First-principles data

Crystal  Space group  Theory  Number of 2p electrons per nitrogen atom in filled states  Mean energy of the filled nitrogen 2p states measured from the valence band edge [eV]  Number of 5p electrons per iodine atom in filled states  Mean energy of the filled iodine 5p states measured from the valence band edge [eV]  Number of 4p electrons per bromine atom in filled states  Mean energy of the filled bromine 4p states measured from the valence band edge [eV]
C14H15BrINO2  P-1  r²SCAN+rVV10  3.6  -6.47  4.9  -2.20  5.0  -3.13